Calculated properties

According to PBEsol, Ti4AgSiN2 (P-6m2, hexagonal) has a bulk modulus of 175 GPa. According to PET-OMat-S (machine-learned potential), Rb3AuI2 (I4/mmm, tetragonal) has a bulk modulus of 8 GPa. According to PBEsol, In3Ga2AlP6 (P3m1, trigonal) has a bulk modulus of 74 GPa. At the PBEsol level, Mn3Ru (Pm-3m, cubic) (remark: doubtful) shows a bulk modulus of 314 GPa.